Simulation summary

At the rev-vdW-DF2//r2SCAN+rVV10 level, the reaction O-WCl4* + N2H4 → O-WCl3(NHNH2)* + HCl (co-reactant's ligand exchange; following O-H* + WCl5 → O-WCl4* + HCl; the grafted W is bonded to one O and one OH of the surface) on α-cristobalite SiO2(101) with 4.9 Q3 silanols (single Si-OH) per nm² (1.63 nm² surface cell) (remark: r2SCAN+rVV10 missed its lab check on barriers; the saddle may be that of another motion) shows an activation barrier (from the adsorbed state) of 1.29 eV and a transition-state energy (relative to the separated reactants) of -0.38 eV.